{"formula": "amorphous Ga-Zn mixed oxide with a molar Ga-to-Zn ratio of 2:1", "case": "O atom (bonded to 3 Ga; 2.92 Å from the defect) at an O vacancy holding one H (charge +1; as H on metal; the missing O was bonded to 2 Ga and 1 Zn; nearest metals Ga at 1.8 Å, Zn at 2.1 Å, Ga at 2.7 Å, Ga at 3.6 Å and Ga at 3.6 Å)", "xc": "HSE06 on r2SCAN geometries", "remark": "such values missed their lab check; a learned potential made the glass", "¹⁷O C_Q [MHz]": 6.21}
{"formula": "clean RuAl(110) surface", "case": "ordered monolayer of the sulfonic acid C6H6O3S (R-SO3H → RSO3* + ½ H2, R = phenyl)", "xc": "optB88-vdW on rev-vdW-DF2 geometries", "remark": "this kind of calculation missed its lab check; r2SCAN+rVV10's magnetism here may be an artefact; at one density or more, a ring has leant over, and binds through its carbons", "more stable of the coverages 3.19 and 3.99 by energy per molecule [molecules/nm²]": 3.99}
{"formula": "the reaction Ti(CH3)Cl3* → TiCl3* + CH3* on Si-terminated C54-TiSi2(111) precovered with 17.6 Ti per nm²", "case": "1.36 nm² cell", "xc": "rev-vdW-DF2", "Ti-C separation at the saddle point for the dissociating bond [angstrom]": 3.40, "rigid-slab imaginary frequency at the first-order saddle point, given as a positive number [cm⁻¹]": 156, "net atomic Bader charges summed over the adsorbate in the transition state [e]": -2.29, "zero-point energy correction to the forward activation energy [eV]": -0.04}
{"formula": "Si2N2O", "sg": "Cmc21", "case": "Al on Si's site next to N on O's site, charge 0, spin 1, about C1 symmetry, nucleus: N with 3 Si at 1.70 to 1.73 Å, 2.71 Å from the atom with the most spin", "xc": "DD-PBE0 on HSE06 geometries", "isotropic hyperfine parameter A_iso of ¹⁴N [MHz]": 3.41, "dipolar hyperfine coupling T of ¹⁴N (A∥ = A_iso + 2T) [MHz]": 1.52, "CQ(¹⁴N) [MHz]": -1.98, "Voronoi spin population of the atom [electrons]": 0.051}
{"formula": "GaAs", "sg": "F-43m", "case": "Ga-site Cu at the As core of the vacancy-type Frank partial dislocation, Burgers vector b = 1/3⟨111⟩, dislocation line ∥ ⟨110⟩, stacking fault plane (111), most stable core found, defect spacing along the line 16.0 Å", "xc": "DFT-r2SCAN", "distance between copper and its closest atom in the bulk, charge -2 [angstrom]": 2.35, "Löwdin charge of Cu in the bulk, charge state -2 [e]": 0.74}
{"formula": "wet-etch step in which H3PO4 in water breaks the Zr-O bond of the ZrO2 cluster model Zr(OH)3-OZr(OH)3", "case": "with 3 extra explicit water molecules and 1 M etchant, route where the new group first attaches to the metal", "xc": "ωB97M-V/SMD//B3LYP-D4", "remark": "this method missed its lab check; includes the metal's uptake of water; the metal may hold too few waters; forms with a further bridge, which can be much lower, were left out", "relative free energy of the product complex (PC) at 25 °C, with the sum of the isolated reactants set to zero [kJ mol⁻¹]": -114.4}
{"formula": "monoclinic ZrO2", "sg": "P2_1/c", "case": "point defect Os_Zr, charge +1, spin 3/2, about C1 symmetry, nucleus: O with 1 Os at 2.03 Å and 3 Zr at 2.19 to 2.35 Å, 2.03 Å from the atom with the most spin", "xc": "PBEsol on HSE06 geometries", "isotropic ¹⁷O hyperfine constant A_iso [MHz]": -2.44, "uniaxial hyperfine constant b of the oxygen-17 nucleus (A∥ = a + 2b) [MHz]": 2.89, "¹⁷O quadrupole coupling constant [MHz]": -2.99, "Voronoi spin population of the atom [electrons]": 0.110}
{"formula": "low-cristobalite SiO2(101) (single-silanol coverage: 4.9 nm⁻²)", "case": "band of the Ru-O stretch of OH bonded to Ru (one mode per cell) at the reacting site after the step O-Ru(C5H5)* + H2O → O-Ru(OH)* + CpH (earlier: RuCp2 binds at O-H and loses Cp as CpH), simulation cell of 1.6 nm²", "xc": "rev-vdW-DF2", "remark": "the product may have lower forms", "d_avg of the bonds involved in the stretching mode [angstrom]": 1.931}
{"formula": "monoclinic (P21/c) Hf0.5Zr0.5O2", "case": "clamped to the polar phase's (011) plane at +1% biaxial strain, in its own lowest orientation, one quasi-random Hf16Zr16O64 cell", "xc": "r2SCAN+rVV10", "σin-plane, mean (+ tensile, − compressive) [GPa]": -0.2}
{"formula": "monoclinic HfO2", "sg": "P2_1/c", "case": "Y_Hf–Nb_Hf, charge +1, spin 1/2, about C1 symmetry, nucleus: Hf with 7 O at 2.03 to 2.29 Å, 2.14 Å from the atom with the most spin", "xc": "DD-PBE0 on HSE06 geometries", "remark": "the isotropic part lacks core polarization", "isotropic hyperfine coupling constant of ¹⁷⁷Hf [MHz]": -17.4, "¹⁷⁷Hf anisotropic hyperfine parameter b (A∥ = a + 2b) [MHz]": -0.77}
{"formula": "clean TiN(100)", "case": "Si atom (bonded to 2 F, and to N of the surface) of intact adsorbed SiF2, 0.86 nm⁻² coverage", "xc": "PBEsol ΔSCF on r2SCAN+rVV10 geometries", "remark": "its lab check passed, but had no case like this", "Si 2p3/2 core-level binding energy (CLBE, Fermi-level reference, aligned to one measured peak) [eV]": 101.38}
{"formula": "Mn/wurtzite ZnO(10-10) (single adatom, bare surface)", "xc": "transition-state theory on PBEsol with r2SCAN+rVV10's prefactor", "remark": "the same calculation in r2SCAN+rVV10 missed its lab check on barriers; the adatom is metastable, as it's lower once it enters or rearranges the surface", "single-path hopping rate in the second most favourable direction at 25 °C [s⁻¹]": 2.7e-13, "single-path hopping rate in the second most favourable direction at 100 °C [s⁻¹]": 4.2e-08, "single-path hopping rate in the second most favourable direction at 250 °C [s⁻¹]": 0.034, "single-path hopping rate in the second most favourable direction at 400 °C [s⁻¹]": 64}
{"formula": "Nb", "sg": "Im-3m", "case": "interstitial O at the 1/2⟨111⟩ 71° mixed dislocation, Burgers vector 1/2⟨111⟩, line along ⟨111⟩, glide plane (110), one defect per 8.5 Å of line", "xc": "DFT-PBEsol", "remark": "the same calculation in r2SCAN missed its lab check in other metals", "defect–dislocation binding energy, positive for attraction [eV]": 0.20}
{"formula": "monolayer h-BN", "case": "reaction NH3 → NH2* + H* (dissociative adsorption), simulation cell of area 1.35 nm²", "xc": "r2SCAN+rVV10", "final length of the H-N bond formed in the reaction [angstrom]": 1.04, "final length of the N-B bond formed in the reaction [angstrom]": 1.54}
{"formula": "a-InGaZnO (In:Ga:Zn = 2:3:1)", "case": "Zn atom (bonded to 4 O; 3.01 Å from the defect) at an O vacancy with one H 2.9 Å away (charge -1; as H on metal; the missing O was bonded to 1 In and 2 Ga; the metals nearest to the vacant site are Ga at 1.4 Å, Ga at 1.6 Å, In at 2.2 Å, Ga at 2.8 Å and Ga at 3.5 Å)", "xc": "DFT-r2SCAN", "remark": "such values missed their lab check; a learned potential made the glass; metals trap two of the electrons, and in HSE06 such forms are almost never as stable as charge +1", "⁶⁷Zn NQCC (C_Q) [MHz]": -26.5, "quadrupole asymmetry parameter η": 0.63}
{"formula": "Y-substituted perovskite SrZrO3 (1 Y_Zr + 1 H_i per 8 f.u.)", "case": "lowest-energy configuration found, zero stress, space group P1, pseudocubic axes with a ≤ b ≤ c", "xc": "PBEsol on r2SCAN+rVV10 geometries", "remark": "not checked against measurements", "average strontium Born charge along a [e]": 2.41, "mean Sr BEC along b [e]": 2.54, "mean Born effective charge Z*cc of Sr [e]": 2.51, "average zirconium Born charge along a [e]": 5.86, "mean Zr BEC along b [e]": 5.65, "mean Born effective charge Z*cc of Zr [e]": 5.82}
{"formula": "alpha-Al2O3", "sg": "R-3c", "case": "Ga_Al–C_O, charge +1, spin 1/2, about C1 symmetry, nucleus: O with 4 Al at 1.83 to 1.99 Å, 2.74 Å from the atom with the most spin", "xc": "r2SCAN on HSE06 geometries", "remark": "this charge is never the stable one", "¹⁷O quadrupole coupling constant [MHz]": 2.38, "Voronoi spin population of the atom [electrons]": 0.025}
{"formula": "amorphous Ga-Zn mixed oxide with a molar Ga-to-Zn ratio of 5:1", "case": "Ga atom (bonded to 4 O; 3.83 Å from the defect) at an O vacancy holding one H (charge -1; as H on metal; the missing O was bonded to 3 Ga; nearest metals Ga at 1.5 Å, Ga at 1.5 Å, Ga at 1.8 Å, Ga at 3.3 Å and Ga at 3.5 Å)", "xc": "DFT-r2SCAN", "remark": "not checked against measurements; a learned potential made the glass; metals trap two of the electrons; without the cell's charged background, about 0.2 eV higher per unit of positive charge; with the core hole its sign may differ", "Ga 1s XPS binding energy shift (initial-state approximation) referenced to the mean of all Ga sites in the defect-free film [eV]": 0.17, "initial-state Ga 1s core-level binding energy shift relative to the same atom in the defect-free structure [eV]": -0.23}
{"formula": "an O vacancy with added N near the interface of SiO2 on the polar faces of 4H-SiC", "case": "0.9 Å into the amorphous SiO2 from interface 1, the Si face, (0001), of 4H-SiC against SiO2", "xc": "HISS", "remark": "one site in one model; its rebonding leaves an atom further out short of a bond; the same calculation in HSE06 missed its lab check", "Fermi level above the 4H-SiC VBM at which charge states +1 and 0 have equal formation energy [eV]": 0.15}
{"formula": "3C-SiC", "sg": "F-43m", "case": "C on Si's site next to N on C's site, 3C polytype, charge 0, spin 1/2, about C3v symmetry, nucleus: C with 4 Si at 1.88 to 1.89 Å, 4.39 Å from the atom with the most spin, mean of 3 alike", "xc": "r2SCAN on HSE06 geometries", "remark": "in a test radical the isotropic part was over 25% off the all-electron value", "A_iso(¹³C) [MHz]": 27.0, "¹³C anisotropic hyperfine parameter b (A∥ = a + 2b) [MHz]": 0.87}
{"formula": "orthorhombic MgZnO2 (Pmc2₁) doped with H at 1.56% of the O sites, i.e. 6.6×10²⁰ H per cm³", "case": "ordered alloy, periodic array of neutral dopants, site beside 2 Mg and 2 Zn, at the undoped r2SCAN lattice, site symmetry m, no spin-orbit coupling", "xc": "TASK on r2SCAN geometries", "remark": "not checked against measurements; another form is close in energy, and other methods may prefer it", "energy of the lowest VBM-derived level in the doped crystal relative to the undoped VBM [eV]": -0.056, "SW of the lowest VBM sublevel [%]": 29, "doping shift ΔEv of the second-lowest-energy component of the split VB edge [eV]": 0.015, "VBM spectral weight (second split component from the bottom) [%]": 61}
{"formula": "BaTiO3-based perovskite alloy with 1 La on the Ba sublattice and 1 Ga on the Ti sublattice per 8 formula units", "case": "one SQS supercell relaxed to zero stress, R3m symmetry, apc ≤ bpc ≤ cpc, monodomain, fixed-strain response at T = 0 K", "xc": "DFT-PBEsol", "remark": "the same calculation in r2SCAN+rVV10 missed its lab check; the cell is polar, so this may be a frozen ferroelectric's response", "Tr(ε_static)/3": 83.2, "static κ along the a axis": 83.2, "total (electronic + ionic) dielectric constant along b": 83.2, "c-axis static dielectric constant": 83.2}
{"formula": "amorphous In-Ga oxide (In:Ga = 1:1)", "case": "O atom (bonded to 1 In and 2 Ga at 1.83 to 2.24 Å) (the lower in coupling of 2 such), defect-free, quenched sample 7", "xc": "DFT-r2SCAN", "remark": "such values missed their lab check; a learned potential made the glass", "¹⁷O C_Q [MHz]": 3.72, "quadrupole asymmetry parameter η": 0.57}
{"formula": "Ge(111):F with one F per top Ge", "case": "etch step Cl2(g) → Cl (on a further Ge) + Cl (on a further Ge), with the surface's Ge-Ge and Ge-Ge parted, and Ge-F formed (the first reaction of Cl2 near the Ge-Ge back bond of (*Ge)GeF3; once the site has reacted with 2 F2), cell area 1.25 nm²", "xc": "r2SCAN+rVV10", "remark": "not checked against measurements; a ligand bridges two atoms, which the equation doesn't show; an adsorbed atom starts beneath the surface", "reaction energy ΔEr from the isolated reactants to the product [eV]": -1.25}
{"formula": "TiN(001)/m-HfO2(010)/TiN(001) stack", "case": "Ti atom (bonded to 5 N at 2.05 to 2.12 Å; 2.3 Å from the defect's centre; in the electrode's outer plane) at an O vacancy (2.2 Å into the monoclinic HfO2(010) from the electrode's outer plane) in a stack", "xc": "PBEsol ΔSCF on r2SCAN geometries", "remark": "atoms' shifts narrowly missed their lab check; one small model of the interface; the stack has a lower, rebuilt form", "Ti 2p binding energy shift with respect to the same atom without the defect [eV]": -0.19, "Ti 2p chemical shift due to initial-state effects, relative to the same atom in the defect-free system [eV]": -0.24, "Ti 2p ΔBE, final-state part (with defect minus without, same atom) [eV]": 0.05}
{"formula": "intermediate in the gas-phase ligand-exchange reaction ScBr3 + SiH2Cl2 → ScHBr2 + SiHBrCl2", "case": "singlet spin state, old bonds retained alongside the new", "xc": "PW6B95-D3(BJ)//ωB97X-D3(BJ)", "remark": "not checked against measurements", "enthalpy at 298 K with respect to the infinitely separated reactants [kJ mol⁻¹]": 35.0}
{"formula": "the gas-phase reaction MoO2(acac)2 + SiH3NHSiH3 → MoO2(N(SiH3)2)(acac) + Hacac", "case": "second reactant: a molecular model of an imide bridge; surface modeled: silicon nitride; Hacac: acetylacetone (enol), acac: acetylacetonate", "xc": "transition-state theory with Eckart tunneling on r2SCAN-D4//ωB97X-D3(BJ) (ωB97X-V for some structures)", "remark": "not checked against measurements", "log10(k∞/cm³ molecule⁻¹ s⁻¹) at 100 °C": -18.4, "log10(k∞/cm³ molecule⁻¹ s⁻¹) at 200 °C": -17.8, "log10(k∞/cm³ molecule⁻¹ s⁻¹) at 300 °C": -17.4, "log10(k∞/cm³ molecule⁻¹ s⁻¹) at 400 °C": -17.1}
{"formula": "adsorbed N(CH3)2 → adsorbed CH3NCH2 + adsorbed H on η2-CuAl(001) with Al/Cu termination, lattice axes labelled so that b < c < a", "xc": "optB88-vdW//rev-vdW-DF2", "remark": "the same calculation in rev-vdW-DF2 missed its lab check; the barrier may be too low, as DFT didn't follow the whole path", "activation barrier relative to the adsorbed reactant [eV]": 0.81}
{"formula": "diamond (100) surface, initially bare with (2×1) symmetric dimers, with 11.9 × 10¹⁴ Cl atoms/cm² adsorbed", "case": "removal of one surface atom as CCl(g), cell area 1.01 nm²", "xc": "HSE06//r2SCAN+rVV10", "remark": "not checked against measurements; an upper bound; r2SCAN+rVV10's magnetism here may be an artefact", "energy required for removal at the least strongly held site found, any ligands being taken from the surface [eV]": 6.68}
{"formula": "monoclinic P21/c ZrO2 with 12.5% cation-site Tb doping and 3.12% of O sites vacant for charge compensation", "case": "zero pressure, one Zr28Tb4O62 SQS", "xc": "r2SCAN+rVV10", "crystal density [g/cm3]": 6.062, "effective frequency of the polar lattice vibrations [cm⁻¹]": 335}
{"formula": "MgZn7Se8", "sg": "F-43m", "case": "Pt on Mg's site, an ordered alloy", "xc": "G₀W₀@r2SCAN + r2SCAN relaxation energies", "remark": "spin-orbit coupling matters here, and is left out; less sure for a partly filled d or f shell; a charge may not be stable; the host's gap may be too narrow; not converged with the cell's size; not checked against measurements", "(2-/-) charge transition level above the VBM [eV]": 2.52}
{"formula": "an O vacancy holding one H in amorphous In-Sn-Zn oxide (In:Sn:Zn = 1:1:1)", "case": "charge 0, with H bonded to In at 1.83 Å, In at 2.05 Å, and 2.67 Å from the nearest O", "xc": "DFT-r2SCAN", "remark": "a learned potential made the glass", "net charge on H by Bader partitioning [e]": -0.42}